{"compound": "S adatom on a bare Co(0001) slab", "system": "θ = 1.19 nm⁻²", "method": "rev-vdW-DF2", "min. d(S–Co), adsorbate S to surface Co [Å]": 2.18}
{"compound": "EtSH adsorbed on bare CoSi2(111), ending in a Si-Co-Si trilayer", "system": "non-dissociative adsorption, θ = 0.91 nm⁻²", "method": "rev-vdW-DF2", "min. d(S–Co), adsorbate S to surface Co [Å]": 2.25}